When gaseous RhCp(cod) (name: (1,5-cyclooctadiene)(cyclopentadienyl)rhodium) is calculated with binary-encounter-Bethe (BEB) theory on Hartree-Fock orbitals with an ωB97M-V threshold (remark: not checked against measurements; Hartree-Fock's electronic state may differ from DFT's), the total electron-impact ionization cross section Q_ion(50 eV) is 33.4 Å², the total electron-impact ionization cross section Q_ion(70 eV) is 35.5 Å², the total electron-impact ionization cross section Q_ion(100 eV) is 34.6 Å², the total electron-impact ionization cross section Q_ion(200 eV) is 27.7 Å², the total electron-impact ionization cross section Q_ion(500 eV) is 16.3 Å² and the total electron-impact ionization cross section Q_ion(1000 eV) is 9.92 Å².

When an O atom (bonded to 4 In; 3.49 Å from the defect) at interstitial H (charge +1; as a hydroxyl; nearest metals In at 2.5 Å, In at 2.7 Å, Zn at 2.7 Å, In at 2.9 Å and In at 3.1 Å) in amorphous In-Ga-Zn-O (In:Ga:Zn = 10:1:1) is calculated with HSE06 on r²SCAN geometries (remark: such values missed their lab check; a learned potential made the glass), the C_Q (e²qQ/h) of ¹⁷O is -2.42 MHz.

We ran ωB97M(2)//PBE0-D3(BJ) on the gas-phase reaction ZrH → Zr + H (remark: not checked against measurements; spin-orbit coupling is treated only roughly; a ground state's spin is unsure) and found that its ΔH_diss(298 K) of the bond is 243.8 kJ/mol.

When a vacancy of N next to interstitial H in beta-Si3N4 (P63/m) (charge -3, spin 1/2, on the N site with 3 Si at a mean 1.74 Å, about Cs symmetry, nucleus: N with 3 Si at 1.68 to 2.06 Å, 2.06 Å from the atom with the most spin) is calculated with DD-PBE0 on HSE06 geometries, the ¹⁴N isotropic hyperfine coupling constant is 38.7 MHz, the nitrogen-14 anisotropic hyperfine parameter (A∥ − a)/2 is 1.84 MHz, the ¹⁴N quadrupole coupling constant e²qQ/h is -2.19 MHz and the Voronoi atomic spin population ρ is 0.054 electrons.